Simulation summary

Q: What does LAK on r2SCAN geometries give for an O atom (neighbours Zn at 1.93 Å (which has 4 O), Zn at 1.94 Å (4 O), Zn at 1.97 Å (4 O), Zn at 1.98 Å (5 O); 2.41 Å from the defect) at interstitial H (charge 0; as H on metal; nearest metals Zn at 1.8 Å, Zn at 1.8 Å, In at 3.6 Å, In at 3.6 Å and Zn at 3.6 Å) in amorphous In-Zn-O with In:Zn = 1:1 (remark: a learned potential made the glass; this form is never the stable one in HSE06)?
A: The s-like net spin within the atom's PAW radius is 0.006 electrons and the p-orbital spin population in the atom's PAW sphere is 0.137 electrons.

Task: estimate the LAK on r2SCAN geometries result for a Ga atom (neighbours O at 1.85, 1.86 and 1.86 Å; nearest metal Zn at 2.72 Å; 1.78 Å from the defect) with the most spin in its sphere at an O vacancy (charge +1; the missing O was bonded to 1 Ga and 2 Zn; nearest metals Zn at 1.6 Å, Ga at 1.8 Å, Zn at 2.4 Å, Zn at 2.6 Å and Ga at 2.8 Å) in a-InGaZnO (In:Ga:Zn = 1:3:6) (remark: a learned potential made the glass; this form is never the stable one in HSE06).
Answer: s-like net spin within the atom's PAW radius 0.092 electrons, p-orbital spin population in the atom's PAW sphere 0.114 electrons and d-projected spin population within the atomic PAW sphere 0.006 electrons